Q: What does PET-OMat-S (machine-learned potential) give for LiRh2Al [Fm-3m] (remark: without LO-TO splitting)?
A: The top zone-centre optical mode is 441 1/cm.

Q: What does SevenNet-0 (machine-learned potential) give for BaSrCa2Sb2O [I4mm, no. 107] (under biaxial strain of -1.2% in the (001) plane) (remark: without LO-TO splitting)?
A: The top zone-centre optical mode is 239 1/cm.